Simulation summary

PBE0-D3(BJ)/SMD//B3LYP-D4 with 12 explicit outer waters run on aqueous-phase ligand substitution step [PtCl5(OH)]²⁻ + H⁺ + Cl⁻ ⇄ [PtCl6]²⁻ + H2O (remark: not checked against measurements, and ωB97M-V/SMD's mean absolute error on binding constants is 1.8 log units) finished: log10 of the equilibrium constant at 25 °C = 3.4
ωB97M-V/SMD//B3LYP-D4 with 12 explicit outer waters plus a DLPNO-CCSD(T) correction found without them run on reaction of [Sn(HO2)(OH)5]²⁻ with H2O2 in water to give [Sn(HO2)2(OH)4]²⁻ and H2O, ligand, in any protonation state: peroxide (remark: not checked against measurements, and ωB97M-V/SMD's mean absolute error on binding constants is 1.8 log units) finished: log10 of the equilibrium constant at 25 °C = 0.4
PBE0-D3(BJ)/SMD//B3LYP-D4 with 12 explicit outer waters run on aqueous equilibrium [Zr(OH)2(H2O)6]²⁺ + NO3⁻ + H⁺ ⇌ [Zr(NO3)(OH)(H2O)5]²⁺ + 2 H2O, ligand, in any protonation state: nitrate (remark: not checked against measurements, and ωB97M-V/SMD's mean absolute error on binding constants is 1.8 log units) finished: log10 of the equilibrium constant at 25 °C = 3.9
r²SCAN-D4/SMD//B3LYP-D4 with 12 explicit outer waters run on aqueous-phase ligand substitution step [HfCl3(OH)3]²⁻ + H⁺ + Cl⁻ ⇄ [HfCl4(OH)2]²⁻ + H2O (remark: not checked against measurements, and ωB97M-V/SMD's mean absolute error on binding constants is 1.8 log units) finished: log10 of the equilibrium constant at 25 °C = -1.2
PBE0-D3(BJ)/SMD//B3LYP-D4 with 12 explicit outer waters run on aqueous-phase ligand substitution step [PtCl2(OH)4]²⁻ + H⁺ + Cl⁻ ⇄ [PtCl3(OH)3]²⁻ + H2O (remark: not checked against measurements, and ωB97M-V/SMD's mean absolute error on binding constants is 1.8 log units) finished: log10 of the equilibrium constant at 25 °C = 5.4
LC-ωPBE-D3(BJ)/SMD//B3LYP-D4 with no outer waters run on [Ti(OH)4(H2O)2](aq) + C4H7NO4 ⇌ [Ti(C4H5NO4)(OH)2(H2O)](aq) + 3 H2O, ligand, in any protonation state: iminodiacetate (remark: not checked against measurements, and ωB97M-V/SMD's mean absolute error on binding constants is 8.1 log units) finished: log10 of the equilibrium constant at 25 °C = 16.5
r²SCAN-D4/SMD//B3LYP-D4 with no outer waters and a literature proton hydration energy run on the aqueous equilibrium [HfCl2(OH)4]²⁻ + Cl⁻ + H⁺ ⇌ [HfCl3(OH)3]²⁻ + H2O (remark: not checked against measurements, and ωB97M-V/SMD's mean absolute error on binding constants is 8.1 log units) finished: log10 of the equilibrium constant at 25 °C = 11.3
ωB97M-V/C-PCM//B3LYP-D4 with no outer waters and a literature proton hydration energy run on aqueous equilibrium [Ti(OH)4(H2O)2] + HSO3⁻ + H⁺ ⇌ [Ti(SO3)(OH)2(H2O)2] + 2 H2O, ligand, in any protonation state: sulfite (remark: not checked against measurements, and ωB97M-V/SMD's mean absolute error on binding constants is 8.1 log units) finished: log10 of the equilibrium constant at 25 °C = 8.5